amorphous InGaZnO4, O atom (bonded to 2 Ga and 1 Zn; 3.81 Å from the defect) at an O vacancy (charge 0; the missing O was bonded to 1 In and 3 Zn; nearest metals Zn at 1.6 Å, Zn at 1.8 Å, In at 1.9 Å, Zn at 2.5 Å and Ga at 3.3 Å) by r2SCAN (remark: not checked against measurements; a learned potential made the glass; with the core hole its sign may differ) => O 1s BE shift (initial state only) vs. mean O BE of the defect-free film 0.03 eV, initial-state O 1s core-level shift (CLS) from the same atom's binding energy in the pristine structure -0.01 eV